At the PBEsol level, Fe6CdSi [R-3m] (spins ferromagnetic) shows a formation energy of 0.0 eV/atom.

According to r2SCAN+SOC, Al1 B1 Ga3 Sb5 [R3m] (+3% (0001) biaxial strain) has a calculated energy band gap of 0.0 eV.

At the rVV10 level, L12 ScPd3 [Pm-3m] shows a formation energy of -0.8 eV/atom.

According to r2SCAN+rVV10, LaScPtNiZn4 [Amm2] has a cell volume per atom of 18 Å^3/atom.

According to MACE-MPA-0 (machine-learned potential), iron copper palladium telluride (Fe2CuPdTe8) [C2/m] has a polycrystalline shear modulus in the Voigt-Reuss-Hill approximation of 18.01 GPa, an aggregate Young's modulus Y (VRH) of 46.05 GPa, a Poisson's ratio (Hill) of 0.278, a polycrystalline longitudinal sound velocity of 2.857 km s⁻¹, a shear sound speed (polycrystalline) of 1.583 km s⁻¹ and an elastic Debye temperature θ_D of 179.4 K.

At the MACE-MPA-0 (machine-learned potential) level, InPd4NiSn2 [Amm2] shows a bulk modulus B of 116 GPa.

At the BEEF-vdW level, intermetallic Nb8CuNi3Al12 [R-3m] shows a mean density of states in a window of roughly ±0.4 eV centred on E_F of 0.582 states/eV per atom.

At the SevenNet-0 (machine-learned potential) level, K3Na2AuO2Te [P-4m2] shows a cell volume per atom of 27 Å^3/atom.

According to r²SCAN, calcium magnesium germanide (CaMg2Ge2) [I4/mmm] (in the BaMg2Ge2 lattice) has a mean density of states in a window of roughly ±0.2 eV centred on E_F of 0.262 states/eV per atom.

According to MACE-MPA-0 (machine-learned potential), titanium gallium nitride (Ti6GaN) [R-3] has an elastic tensor component C44 of 38.53 GPa, a Poisson's ratio (Hill) of 0.344, a polycrystalline longitudinal sound velocity of 5.947 km s⁻¹, a shear sound speed (polycrystalline) of 2.903 km s⁻¹ and an elastic Debye temperature θ_D of 391.5 K.

According to r²SCAN, silver copper gallium sulfide (AgCu2GaS4) [Pmn2_1] has a length of lattice vector a of 7.607 angstrom, a unit-cell edge length b of 6.407 angstrom, a lattice parameter c of 6.319 angstrom, a density of 4.669 g/cm³ and an average nearest-neighbor distance ⟨d_NN⟩ of 2.292 angstrom.

At the PBEsol level, titanium vanadium carbide (Ti2V2C3) [R-3m] shows a softest optical mode frequency at q = 0 (negative if unstable) of 115.7 1/cm.